Calculated properties

orthorhombic Ta$_{2}$CuAl (Pmmm) was studied in PET-OMAD-S (machine-learned potential) (remark: without LO-TO splitting), where its top optical phonon equals 341 cm-1.
MgZnBr4 (C2/m) was studied in PET-OMAD-S+D3(BJ) (machine-learned potential) (remark: without LO-TO splitting), where its top optical phonon equals 288 cm-1.
tetragonal PtCuAl$_{4}$ (P4/mmm) was studied in EAM (force field) (remark: without LO-TO splitting), where its top optical phonon equals 298 cm-1.
hexagonal CoCu (P-6m2) was studied in MACE-MPA-0 (machine-learned potential) (remark: without LO-TO splitting), where its top optical phonon equals 245 cm-1.
Within LDA, orthorhombic TaMoS$_{4}$ (Pmmn) (remark: without LO-TO splitting) is found to have a top optical phonon of 423 cm-1.
trigonal CdHgZnTe$_{3}$ (P3m1) was studied in MACE-MPA-0 (machine-learned potential) (remark: without LO-TO splitting), where its top optical phonon equals 163 cm-1.
Within PBEsol, trigonal TaNbC (P3m1) (remark: without LO-TO splitting) is found to have a top optical phonon of 652 cm-1.
Within MEAM (force field), PdNi2 (I4/mmm) (remark: without LO-TO splitting) is found to have a top optical phonon of 255 cm-1.